At the CCSD(T) with measured sublimation enthalpies level, the reaction RuCp2(g) + 5 H2(g) → Ru(s) + 5 C2H4(g) shows a reaction enthalpy ΔH at T = 298 K of 0.34 eV.